* near-interfacial B atom occupying one Si site in a stack of SiO2 on the polar planes of 4H-SiC, C-coordinated site (CN = 4) in 4H-SiC, d = 1.5 Å from interface 2, (000-1) C face in contact with SiO2: r²SCAN (remark: one site in one model; the same calculation in HSE06 missed its lab check) E(+1/0) − EV in terms of the 4H-SiC valence band edge 0.34 eV, E(0/-1) − EV in terms of the 4H-SiC valence band edge 0.64 eV